Calculated properties

[r2SCAN with semicore states] amorphous indium gallium zinc oxide with an atomic ratio of In:Ga:Zn = 1:4:1, O atom (bonded to 1 In and 2 Ga at 1.83 to 2.02 Å), melt-quench model no. 1, without defects (remark: such values missed their lab check; a learned potential made the glass): ¹⁷O QCC (C_Q) = 5.11 MHz
[ωB97M-V/SMD//B3LYP-D4] first intermediate in the aqueous cleavage of the Si-N bond of Si(NH2)3-NHSiH3 (a cluster model of silicon nitride) by water (helped by NH4⁺), 3 further explicit waters, etchant at 1 mol/L, associative path; at this point: adduct: Wiberg bond order (WBO) of the silicon–nitrogen bond to the leaving group = 0.75, IAO charge on the central Si atom = 1.72 e, IAO charge q(N) of the leaving atom = -1.18 e, WBI of the newly formed Si–O bond = 0.58
[rev-vdW-DF2] reaction Ru(Cp)* → Ru* + (Cp)* on Ru/Si-terminated CsCl-type RuSi(110): length of the breaking Ru-C bond in the transition state = 2.81 Å, rigid-slab imaginary frequency at the first-order saddle point, given as a positive number = 53 cm-1, net QTAIM charge on the adsorbate in the transition state = -0.86 e, ΔZPE‡ (forward) = -0.08 eV
[r2SCAN+rVV10] a-SiO2 with an OH site density of 4.1 sites/nm², reaction O-H* + Hf(NMe2)4 → O-Hf(NMe2)3* + HNMe2 (Hf(NMe2)4 = tetrakis(dimethylamido)hafnium) at a full inhibitor layer of (3-aminopropyl)triethoxysilane (bound by APTES + H* → SiC7H18NO2* + C2H6O; 1.4 per nm²), A = 1.45 nm² per cell (remark: not checked against measurements; one patch of a glass that a learned potential made; the slab has a lower form): ΔE, separated reactants → adsorbed products = -0.81 eV, ΔE_rxn (separated reactants → separated products) = -1.03 eV
[CCSD(T)//ωB97X-D3(BJ)] the gas-phase dissociation SeI4 → SeI3 + I (remark: not checked against measurements): energy required to break the bond at T = 0 K = 0.55 eV
[GGA-PBEsol] Si(100)-(2×1), with one H on each dimer atom, band of the bend of SiH bonded to three Si (2 modes per cell) at the reacting site before the step Si-H* + BCl3 → Si-BCl2* + HCl, 1.2 nm² cell (remark: not checked against measurements): IR intensity per cell from the dynamic dipole normal to the surface = 0.2 km/mol
[ωB97M-V//ωB97X-D3(BJ)] gas-phase fragmentation of the RuOBr⁻ anion to O⁻ and neutral RuBr (remark: not checked against measurements; unsure, as CCSD(T) disagrees): fragmentation energy at 0 K = 5.42 eV
[r2SCAN+rVV10] Zr_Ga at the 180° (21-30) domain wall in wurtzite GaN, kinked IDB*, kink spacing 2½ cells, migrating by kink motion, charge state +1, one defect per 87 Å² of wall (remark: not checked against measurements; uncorrected for its images' field, which can attract the wall): domain-wall step barrier through the defect, easier direction = 0.759 eV, migration barrier for the domain-wall step through the defect, harder direction = 0.765 eV, overall migration barrier of the domain wall past the defect in the easier direction = 1.288 eV, Ea for domain-wall motion past the defect (overall, hard direction) = 1.314 eV
[RPBE] RuAl [Pm-3m], Pd on Ru's site (remark: not checked against measurements): ΔEf relative to the most stable Pd site (Ru-rich limit set by E_f = 0 for a native defect) = 0.00 eV, ΔEf relative to the most stable Pd site (Al-rich limit set by E_f = 0 for a native defect) = 0.00 eV, formation energy above that of the most favorable Pd site, for chemical potentials at the middle of their allowed range = 0.00 eV
[CCSD(T)//ωB97X-D3(BJ)] gas-phase ion-pair dissociation e⁻ + MoO2I2 → MoOI2⁺ + O⁻ + e⁻ (remark: not checked against measurements; some of this molecule's thresholds have a large triples correction): thermochemical onset at 0 K = 13.26 eV
[optB88-vdW//rev-vdW-DF2] H2 adsorbed on Ru(0001) precovered with 1.9 PhEt per nm², 1.59 nm² cell, PhEt: ethylbenzene (remark: the same calculation in rev-vdW-DF2 missed its lab check on clean surfaces; an adsorbed state may be short-lived): adsorption energy ΔE_ads (exothermic negative) = -0.33 eV
[r2SCAN+rVV10] a-Al2O3 with an OH site density of 7.2 sites/nm², dichlorodimethylsilane adsorbed, A = 1.11 nm² per cell (remark: one patch of a glass that a learned potential made; the slab has a lower form): minimum interatomic distance between Si of the adsorbed molecule and O of the substrate surface = 1.75 Å, minimum interatomic distance between Cl of the adsorbed molecule and H of the substrate surface = 1.99 Å, maximum Si-Cl bond elongation upon adsorption = 16 %, Q_Bader(adsorbate) = 0.08 e